First-principles data

compound & system & functional & result \\
\hline
aqueous [Ti(C6H4O2)(OH)2(H2O)2] & distorted octahedral, singlet, ligand bound by 2 phenolic O; ligand, in any protonation state: catecholate & B3LYP-D4/C-PCM with no outer waters & shortest bond length from Ti to the ligand's phenolic O 1.919 Å; longest bond length from Ti to the ligand's phenolic O 1.969 Å; smallest Ti–O bond length to a hydroxido ligand 1.841 Å; longest Ti–O(hydroxide) bond length 1.847 Å; shortest Ti–O(water) distance 2.168 Å; max. titanium–water bond length r(Ti–Ow) 2.230 Å \\
[Ti(C6H4O2)(OH)3(H2O)]− in water & distorted octahedral, singlet, ligand bound by 2 phenolic O; ligand, in any protonation state: catecholate & B3LYP-D4/C-PCM with no outer waters & shortest bond length from Ti to the ligand's phenolic O 1.979 Å; longest bond length from Ti to the ligand's phenolic O 2.016 Å; smallest Ti–O bond length to a hydroxido ligand 1.874 Å; longest Ti–O(hydroxide) bond length 1.886 Å; titanium–water bond length 2.372 Å \\
aqueous species TiO(C6H4O2)(OH)2²⁻ & distorted square pyramidal, singlet, ligand bound by 2 phenolic O; ligand, in any protonation state: catecholate & B3LYP-D4/C-PCM with no outer waters & shortest bond length from Ti to the ligand's phenolic O 2.038 Å; longest bond length from Ti to the ligand's phenolic O 2.058 Å; Ti–O bond length for the oxo ligand 1.692 Å; smallest Ti–O bond length to a hydroxido ligand 1.930 Å; longest Ti–O(hydroxide) bond length 1.952 Å \\
[Ti(C6H4O2)2(H2O)2] in aqueous solution & distorted octahedral, singlet, ligand bound by 4 phenolic O; ligand, in any protonation state: catecholate & B3LYP-D4/C-PCM with no outer waters & shortest bond length from Ti to the ligand's phenolic O 1.893 Å; longest bond length from Ti to the ligand's phenolic O 1.944 Å; shortest Ti–O(water) distance 2.130 Å; max. titanium–water bond length r(Ti–Ow) 2.144 Å \\